Within HSE06, a (010)-oriented surface of tellurium(IV) oxide (TeO₂) in #43 (t_film = 10.6 Å) is found to have a surface energy of 0.4 J/m2. Within r²SCAN, the (10-11) surface of MgFe6Ge6 in P6/mmm (11.3 Å film) (remark: doubtful) is found to have a surface energy of 1.3 J/m2. The (11-20) surface of BaRhBiO6 in P312 (10.8 Å film) was studied in BEEF-vdW (remark: doubtful: it includes the strain energy of another functional's geometry), where its surface energy equals 0.6 J/m2. a (100)-oriented ZrCoBC surface in #129 (t_film = 5.0 Å) was studied in PBEsol, where its surface energy equals 3.2 J/m2. The (110) surface of ZrPtCuAl in F-43m (6.7 Å film) was studied in PET-OMAD-S (machine-learned potential), where its surface energy equals 1.6 J/m2. The (11-20) surface of Ba2Ga3Si in P-6m2 (8.6 Å film) was studied in GAM (remark: doubtful: it includes the strain energy of another functional's geometry), where its surface energy equals 0.6 J/m2. a (101̄0)-oriented MgScGa surface in #194 (t_film = 4.1 Å) was studied in SCAN+rVV10 (remark: doubtful: it includes the strain energy of another functional's geometry), where its surface energy equals 1.7 J/m2. Within SevenNet-0 (machine-learned potential), a (100)-oriented Cs₂RbNbOF₅ surface in #107 (t_film = 6.6 Å) is found to have a surface energy of 0.1 J/m2.